aqueous [AsO4]³⁻, tetrahedral, singlet
functional: ωB97M-V/SMD//B3LYP-D4 with no outer waters
As–O(oxo) Wiberg bond order: 0.92